Compound & System & Theory & Remark & Result \\
\hline
YIn0.25Lu0.75O3/SrTiO3 interface on KTaO3(001) & - & a dielectric-dependent hybrid with spin–orbit coupling & - & hole barrier from the first layer into the second -0.112 eV; theoretical first layer's gap 5.925 eV; theoretical second layer's gap 3.371 eV \\
R-3m PtCoO2(0001)/P-31m InSiTe3(0001) interface & - & r2SCAN+rVV10 with HSE06 band edges & this method failed a lab check: a barrier's change between two metals on one substrate & electron barrier 0.06 eV; hole barrier 0.81 eV \\
Pnma Cs2S(001)/P-3m1 CaMg2N2(10-11) interface & - & r2SCAN+rVV10 & - & work of separation 0.39 J/m²; shortest distance across 2.55 Å; interface dipole -1.23 eV \\
Fm-3m NbN(100) on Pnma BiF3(010) & - & r2SCAN+rVV10 & this method failed a lab check: work of separation & work of separation 1.44 J/m² \\
GaTe on SnS2 & - & r2SCAN+rVV10 & - & binding energy 11.91 meV/Å²; spacing 3.678 Å; interface dipole -0.053 eV \\
interface between Ir(111) and Y2Si2O7(111) (thortveitite type) & - & r2SCAN+rVV10 with HSE06 band edges & - & electron barrier 3.05 eV \\
O as an interstitial at the interface of GaP on Si(001) & 1.69×10¹⁴ per cm² & r²SCAN & - & segregation energy (from the interior of Si) -0.20 eV; segregation energy (from the interior of GaP) -1.60 eV; partition energy (inside GaP less inside Si) 1.40 eV; shift of the band offsets (GaP less Si) 0.05 eV \\
P6/mmm CoSn(0001)/P-3m1 TiSe2(0001) interface & - & r2SCAN+rVV10 & - & work of separation 1.37 J/m²; shortest distance across 2.34 Å; contact potential -0.75 eV \\
YRh5/GaN(10-10) contact & - & r2SCAN with HSE06 band edges & this method failed its lab check & electron barrier 1.15 eV; hole barrier 2.01 eV \\
a-Al0.6Hf0.4O1.46N0.16 on top of GaN & - & r²SCAN & a learned potential made the glass & insulator density 5.825 g/cm³; insulator's optical permittivity 3.468 \\
I-4 Cu2ZnSnS4(100)/I41/a CaMoO4(001) heterojunction & - & r2SCAN+rVV10 with HSE06 band edges & - & valence offset (film less substrate) 2.84 eV; conduction offset (film less substrate) -0.65 eV \\
Pnma Ir2Si(001)/I4/mmm Ba4Sb2O(001) interface & - & r2SCAN+rVV10 with HSE06 band edges & this method failed a lab check: a barrier's change between two metals on one substrate & electron barrier 0.26 eV; hole barrier 0.70 eV \\
Pnma SrHfO3(001)/Fm-3m Ni(110) interface & - & r2SCAN+rVV10 & this method missed its lab check & static permittivity of the film's bulk crystal along the normal 25.9; electronic permittivity of the film's bulk crystal along the normal 4.13 \\
P-3m1 NiTe2(0001)/I4/mmm Sr2TiO4(001) interface & - & r2SCAN+rVV10 & - & shortest distance across 3.08 Å; interface dipole 1.14 eV \\
Fm-3m PbTe(111)/P63/mmc Zr2N2S(0001) heterojunction & - & r2SCAN+rVV10 with HSE06 band edges & - & valence offset (film less substrate) 1.16 eV \\
PdGa5 on O-terminated diamond(111) & - & r2SCAN with HSE06 band edges & this method failed its lab check & electron barrier 4.17 eV; hole barrier 1.12 eV \\
V3B2/BeTe(110) contact & - & r²SCAN & - & interface energy 2.24 J/m² \\
TiAl on AlP(001) & - & r²SCAN & - & interface energy 0.59 J/m² \\
Pm-3m YAg(111) on P63/mmc MoSe2(0001) & - & r2SCAN+rVV10 with HSE06 band edges & this method failed a lab check: a barrier's change between two metals on one substrate & electron barrier 0.48 eV; hole barrier 0.92 eV \\
Pm-3n W(111)/P-3m1 Pr2O2Se(0001) interface & - & r2SCAN+rVV10 & - & shortest distance across 1.99 Å; interface dipole 1.64 eV \\
P-3m1 Sb2Te(0001)/Pnma Cd2GeAs4(100) interface & - & r2SCAN+rVV10 & this method failed a lab check: work of separation & work of separation 0.47 J/m² \\
Fm-3m SrF2(110)/Im-3m Nb(110) interface & - & r2SCAN+rVV10 & an idealized interface; this method failed its lab check & inverse interface capacitance with relaxed ions -1.9 m²/F; added equivalent oxide thickness with relaxed ions -0.6 Å \\
Hf2Ni/α-Ga2O3(0001) contact & - & r²SCAN & - & interface energy -4.73 J/m² \\
Cu interstitial at the NiGe/Ge interface with NiGe(001) ∥ Ge(001) & 1.03 × 10¹⁴ atoms per square centimeter & HSE & another sort of site lies lower; the Fermi level reaches a band edge; an idealized interface; the same calculation in r2SCAN failed its lab check & electron barrier 0.68 eV; hole barrier 0.06 eV \\
P4/nmm CaHCl(001)/F-43m InAs(100) interface & - & r2SCAN+rVV10 & - & work of separation 0.20 J/m²; shortest distance across 3.05 Å; interface dipole -0.41 eV \\
P63/mmc Cd(10-11)/F-43m CdSe(110) interface & - & r2SCAN+rVV10 & - & shortest distance across 2.72 Å \\
Y substituting for Co at the CoSi2(001)/Si(001) interface with a half monolayer of Co & 1.69 × 10¹⁴ atoms per square centimeter & HSE & another sort of site lies lower; the contact is strongly strained; a lone dopant may differ; an idealized interface; the same calculation in r2SCAN failed its lab check & segregation energy (from the interior of CoSi2) -3.69 eV \\
interface between In(101) and ZnWO4(010) (wolframite type) & - & r2SCAN+rVV10 & - & spacing 2.58 Å \\
Pm-3m MgAg(110)/I41/amd GdVO4(100) interface & - & r2SCAN+rVV10 & - & shortest distance across 1.98 Å; interface dipole -0.35 eV \\
Ir2Si/GaSb(110) contact & - & r²SCAN & - & interface energy 0.84 J/m² \\
Pm-3m LaCd(110) on P-31m CdAs2O6(10-11) & - & r2SCAN+rVV10 & this method failed a lab check: work of separation & work of separation 3.89 J/m² \\
I-42d MgSiAs2(101)/I-42d AgGaSe2(101) interface, coincidence cell 3 & - & r2SCAN+rVV10 & - & work of separation 1.06 J/m²; shortest distance across 2.51 Å; interface dipole -0.82 eV \\